Calculated properties

We ran optB88-vdW on HfZrSbAs (P-3m1, trigonal) and found that its density of states N(E) averaged over approximately E_F ± 0.4 eV is 0.317 states/eV per atom.
When a neutral Nb vacancy (site 2 of 3) in Nb10Si6C (P-31m) (34-atom cell, from the pure elements) is calculated with DFT-LDA (remark: doubtful: it includes the strain energy of another functional's geometry), the E_form is 2.2 eV.